First-principles data

indium copper bismuth antimonide (In$_{4}$Cu$_{4}$BiSb$_{3}$) (P$\bar{4}$3m) was studied in r2SCAN meta-GGA, where its mixing energy relative to InCuSb and InCuBi in the F$\bar{4}$3m structure equals 0.262 meV per atom.